Computed values

TiWPt2Si4 (space group P2/m) / DFT-r2SCAN / calculated band gap: 0.00 eV